{"compound": "ZrTi5AlAs2", "space_group": "Amm2", "method": "r2SCAN", "calculated electronic band gap [eV]": 0.00}